Simulation summary

Q: What does HSE give for the (110) Ni2W surface (Immm, No. 71) (8.5 Å thick film)?
A: The calculated band gap is 0.0 eV.